DFT results

compound & space group & system & method & result \\
\hline
O2 Sn1 Zn1 & C2/m & - & DFT-r2SCAN & cv at 298 K 0.388 J g⁻¹ K⁻¹ \\
Mg2RhIrO8 & Cmmm & at 600 K & DFT-r2SCAN & a-axis phonon thermal conductivity κph 7.4 W/(m K); lattice thermal conductivity κl in the b direction 5.4 W/(m K); κph ∥ c 19 W/(m K) \\